Computed values

We ran r2SCAN+rVV10 on the reaction Si-H + HCl → Si-Cl + H2 of one molecule with one Si-H bond in a-Si:H supercell of composition H12Si108 (hydrogen atomic fraction 10%) (one 1.5-Å bond chosen because its product lies low, the Si under attack bonded to 1 H and 3 Si, the departing H to 1 Si) (remark: this method missed its lab check on reaction energies; a learned potential made the glass; some cells of the glass have a lower form) and found that its reaction free energy ΔG (T = 25 °C, p = 1 bar for each gas, byproduct desorbed into the gas) is -0.87 eV, its reaction free energy ΔG (T = 400 °C, p = 1 bar for each gas, byproduct desorbed into the gas) is -0.78 eV and its reaction free energy ΔG (T = 900 °C, p = 1 bar for each gas, byproduct desorbed into the gas) is -0.69 eV.

We ran r2SCAN+rVV10 on the reaction Si-H + CH3OH → Si-OCH3 + H2 of one molecule with one Si-H bond in hydrogenated amorphous SiC with 42 atomic percent hydrogen (simulated as Si40C44H60) (at one 1.5 Å bond picked for a low transition state and for a low product, with the attacked Si bonded to 1 H and 3 C, and the leaving H to 1 Si) (remark: this method missed its lab check on reaction energies; the glass is a bond-switching model) and found that its reaction free energy ΔG (T = 25 °C, p = 1 bar for each gas, byproduct desorbed into the gas) is -1.03 eV, its reaction free energy ΔG (T = 400 °C, p = 1 bar for each gas, byproduct desorbed into the gas) is -0.84 eV and its reaction free energy ΔG (T = 900 °C, p = 1 bar for each gas, byproduct desorbed into the gas) is -0.64 eV.

We ran r2SCAN+rVV10 on the reaction Al-O + NH3 → Al-NH2 + H-O of one molecule with one Al-O bond in amorphous-phase Al2SiO5 (for one 1.7 Å Al–O bond chosen for its low-energy transition state, attacked Al coordinated by 4 O, leaving O by 2 Al, Al–O–Al angle 126°) (remark: this method missed its lab check on reaction energies; a learned potential made the glass; other bonds change too; the search is unsure in glasses with a metal; the attacked bond doesn't fully break) and found that its reaction free energy ΔG (T = 25 °C, p = 1 bar for each gas) is -0.36 eV, its reaction free energy ΔG (T = 400 °C, p = 1 bar for each gas) is 0.30 eV and its reaction free energy ΔG (T = 900 °C, p = 1 bar for each gas) is 1.13 eV.

We ran r2SCAN+rVV10 on the reaction Si-O + H2 → Si-H + H-O of one molecule with one Si-O bond in amorphous-phase La2Si2O7 (reaction at Si in 4-fold O coordination, cleaving a representative 1.61 Å bond to O that is linked to 1 Si and 2 La at 95° and 139° to the cleaved bond) (remark: this method missed its lab check on reaction energies; a learned potential made the glass; other bonds change too; the search is unsure in glasses with a metal; the attacked bond doesn't fully break) and found that its reaction free energy ΔG (T = 25 °C, p = 1 bar for each gas) is 2.05 eV, its reaction free energy ΔG (T = 400 °C, p = 1 bar for each gas) is 2.56 eV and its reaction free energy ΔG (T = 900 °C, p = 1 bar for each gas) is 3.24 eV.

When the reaction Si-O + HF → Si-F + H-O of one molecule with one Si-O bond in amorphous Y2Si2O7 (at one 1.58 Å bond picked for a low transition state, with the attacked Si bonded to 4 O, and the leaving O to 1 Si and 2 Y at angles of 99° and 158° to the bond) is calculated with r2SCAN+rVV10 (remark: this method missed its lab check on reaction energies; a learned potential made the glass; other bonds change too; the search is unsure in glasses with a metal; the molecule splits at another bond first; the attacked bond doesn't fully break), the reaction free energy ΔG (T = 25 °C, p = 1 bar for each gas) is 0.00 eV, the reaction free energy ΔG (T = 400 °C, p = 1 bar for each gas) is 0.59 eV and the reaction free energy ΔG (T = 900 °C, p = 1 bar for each gas) is 1.35 eV.

We ran r2SCAN+rVV10 on the reaction La-O + NH3 → La-NH2 + H-O of one molecule with one La-O bond in amorphous-phase La2O3 (for one 2.36 Å bond chosen as representative, with 6 O around the La under attack and 4 La around the leaving O, at 100°, 120° and 133° to the bond) (remark: this method missed its lab check on reaction energies; a learned potential made the glass; other bonds change too; the search is unsure in glasses with a metal; the attacked bond doesn't fully break) and found that its reaction free energy ΔG (T = 25 °C, p = 1 bar for each gas) is 0.85 eV, its reaction free energy ΔG (T = 400 °C, p = 1 bar for each gas) is 1.47 eV and its reaction free energy ΔG (T = 900 °C, p = 1 bar for each gas) is 2.25 eV.

When the reaction Ge-S + HBr → Ge-Br + H-S of one molecule with one Ge-S bond in amorphous-phase GeS2 (for one 2.21 Å Ge–S bond chosen for its low-energy transition state, attacked Ge coordinated by 4 S, leaving S by 2 Ge, Ge–S–Ge angle 99°) is calculated with r2SCAN+rVV10 (remark: this method missed its lab check on reaction energies; a learned potential made the glass; the attacked bond doesn't fully break), the reaction free energy ΔG (T = 25 °C, p = 1 bar for each gas) is 0.29 eV, the reaction free energy ΔG (T = 400 °C, p = 1 bar for each gas) is 0.82 eV and the reaction free energy ΔG (T = 900 °C, p = 1 bar for each gas) is 1.49 eV.

When the reaction Ti-O + CH3OH → Ti-OCH3 + H-O of one molecule with one Ti-O bond in amorphous-phase TiO2 (for one 1.84 Å Ti–O bond chosen for its low-energy transition state, attacked Ti coordinated by 6 O, leaving O by 2 Ti, Ti–O–Ti angle 101°) is calculated with r2SCAN+rVV10 (remark: this method missed its lab check on reaction energies; a learned potential made the glass; other bonds change too; the search is unsure in glasses with a metal; includes a lasting rearrangement of the glass), the reaction free energy ΔG (T = 25 °C, p = 1 bar for each gas) is 0.66 eV, the reaction free energy ΔG (T = 400 °C, p = 1 bar for each gas) is 1.41 eV and the reaction free energy ΔG (T = 900 °C, p = 1 bar for each gas) is 2.37 eV.

We ran r2SCAN+rVV10 on the reaction C=C + HBr → C(Br)-CH of one molecule with one C=C bond in hydrogenated amorphous carbon (a-C:H, 36 at.% H, C96H54 cell) (at one 1.34 Å bond picked as typical, with the attacked C bonded to 1 H and 2 C, and the double bond's other C to 3 C at angles of 114° and 123° to the bond) (remark: this method missed its lab check on reaction energies; the glass is a bond-switching model) and found that its reaction free energy ΔG (T = 25 °C, p = 1 bar for each gas) is 2.02 eV, its reaction free energy ΔG (T = 400 °C, p = 1 bar for each gas) is 2.67 eV and its reaction free energy ΔG (T = 900 °C, p = 1 bar for each gas) is 3.53 eV.

We ran r2SCAN+rVV10 on the reaction B-C + CH3OH → B-OCH3 + H-C of one molecule with one B-C bond in amorphous Si28B24N54C8H10 cell representing SiBCN with 8 at.% H (for a single 1.65 Å bond selected for its low transition-state energy, attacked B coordinated by 2 N and 1 C, leaving C by 3 B and 1 Si at 103°, 113° and 117° to that bond) (remark: this method missed its lab check on reaction energies; the glass is a bond-switching model; this glass's gap and easiest reactions may be those of defects) and found that its reaction free energy ΔG (T = 25 °C, p = 1 bar for each gas) is -0.57 eV, its reaction free energy ΔG (T = 400 °C, p = 1 bar for each gas) is 0.11 eV and its reaction free energy ΔG (T = 900 °C, p = 1 bar for each gas) is 0.99 eV.

We ran r2SCAN+rVV10 on the reaction Ta-N + NH3 → Ta-NH2 + H-N of one molecule with one Ta-N bond in amorphous-phase Ta3N5 (for one 2.06 Å bond chosen as representative, with 5 N around the Ta under attack and 4 Ta around the leaving N, at 100°, 112° and 134° to the bond) (remark: this method missed its lab check on reaction energies; a learned potential made the glass; other bonds change too; the search is unsure in glasses with a metal; the attacked bond doesn't fully break) and found that its reaction free energy ΔG (T = 25 °C, p = 1 bar for each gas) is 2.06 eV, its reaction free energy ΔG (T = 400 °C, p = 1 bar for each gas) is 2.73 eV and its reaction free energy ΔG (T = 900 °C, p = 1 bar for each gas) is 3.59 eV.

When the reaction Si-OH + H2S → Si-SH + H2O of one molecule with one Si-OH bond in SiO2 glass with six Si atoms per OH group (represented by Si36O75H6) (at a 1.61 Å scissile bond chosen as representative, where the attacked silicon has 4 O ligands and the leaving oxygen binds 1 H and 1 Si at 117° to the bond) is calculated with r2SCAN+rVV10 (remark: this method missed its lab check on reaction energies; the glass is a bond-switching model), the reaction free energy ΔG (T = 25 °C, p = 1 bar for each gas, byproduct desorbed into the gas) is 0.83 eV, the reaction free energy ΔG (T = 400 °C, p = 1 bar for each gas, byproduct desorbed into the gas) is 0.83 eV and the reaction free energy ΔG (T = 900 °C, p = 1 bar for each gas, byproduct desorbed into the gas) is 0.81 eV.